{"compound": "LiBaYO3", "space_group": "Cmcm, #63", "system": "(130) surface plane", "method": "r2SCAN+rVV10", "electron affinity (semilocal DFT) [eV]": 0.54, "semilocal ionisation potential IP = E_vac − E_V [eV]": 4.11}
{"compound": "InAs", "system": "Si on the In site (Si_In)", "method": "a hydrogen-like model (on r2SCAN+rVV10's band mass)", "remark": "a hydrogen-like estimate", "donor level below the CBM (HSE06) [eV]": 0.00, "HSE06 depth of the defect's deepest level from the nearer band edge [eV]": 0.00}
{"compound": "Cu2InGaO4", "space_group": "P-3m1, #164", "system": "(10-10) surface plane", "method": "RPBE", "RPBE adsorption energy of N [eV]": 2.71}
{"compound": "La4CoSn8", "space_group": "Pmm2, #25", "system": "(001) surface plane", "method": "RPBE", "RPBE adsorption energy of N [eV]": -0.21}
{"compound": "Cs2Bi2O5", "space_group": "Imma, #74", "method": "DFT-r2SCAN", "modulus of rigidity [GPa]": 46, "modulus of elasticity [GPa]": 111}
{"compound": "Mg2Cu3Zn", "space_group": "R-3m, #166", "method": "r2SCAN+rVV10", "magnetization M [Bohr magnetons per atom]": 0.00}
{"compound": "Ca2Au3", "space_group": "Immm, #71", "method": "DFT-r2SCAN", "E_form [eV/atom]": -0.80}
{"compound": "CdZn2Se3", "space_group": "Cc, #9", "system": "temperature: 300, carriers: electrons, doping: 19", "method": "strained cells' stresses (r2SCAN+rVV10)", "P-wave modulus M as provided to AMSET [GPa]": 94}